According to PBEsol+D3, MgZnCl4 in C2/m has an electron band mass of 0.41 m0.

At the GGA-PBEsol level, cubic SrCaHf2O6 in Fm-3m shows an electron band mass of 0.48 m0.

According to GGA-PBEsol, rhombohedral GaInO3 in R3c has an electron band mass of 0.18 m0.

At the GFN1-xTB (tight binding) level, Ge5Si9 in C2 (remark: doubtful) shows an electron band mass of 0.35 m0.

According to rev-vdW-DF2, calomel (HgCl) (under biaxial strain of +1% in the (100) plane) has an electron band mass of 0.63 m0.

According to PBE+D3(BJ), Ba3Sn2 in P43212 (-1% uniaxial strain along [001]) (remark: doubtful: the k-points may have missed a band edge, or a crossing of bands) has an electron band mass of 1.35 m0.

At the DFT-LDA level, orthorhombic CdInGaO4 in Imma (under biaxial strain of -0.75% in the (100) plane) shows an electron band mass of 0.15 m0.

At the r²SCAN level, orthorhombic TiSi3O8 in Fmm2 (fixed GeSi3O8 cell) (remark: doubtful) shows an electron band mass of 4.10 m0.

At the rev-vdW-DF2 level, trigonal PbZnNCl in P3m1 shows an electron band mass of 0.34 m0.

At the GGA-PBE level, Cu2InGaO4 in P-3m1 shows an electron band mass of 0.46 m0.

According to GGA-PBEsol, Cd5SeTe4 in I-4 (+3% uniaxial strain along [110]) has an electron band mass of 0.05 m0.

At the GGA-PBE level, tetragonal Sr2ZrSnO6 in I4/m shows an electron band mass of 0.47 m0.

At the r²SCAN level, Al4PAs2Sb in Pmm2 shows an electron band mass of 0.29 m0.

At the GGA-PBE level, monoclinic HfZrSi2O8 in P2 shows an electron band mass of 1.66 m0.

At the DFT-LDA level, rhombohedral InSbSe2Te in R3m (remark: doubtful: the gap is so narrow that the bands may be inverted) shows an electron band mass of 0.19 m0.

According to r2SCAN+SOC, trigonal ordered Sn0.125Si0.875C in P3m1 (biaxially strained by +2.4% in the (0001) plane, cell otherwise fixed) has an electron band mass of 0.38 m0.